When YAgAu3In intermetallic [R3m] is calculated with PET-OMat-S (machine-learned potential) (remark: doubtful: the cell and its end members may not have kept one structure), the ΔH_mix relative to YAg4In (F-43m) and YAu4In (F-43m) is -22.51 meV per atom.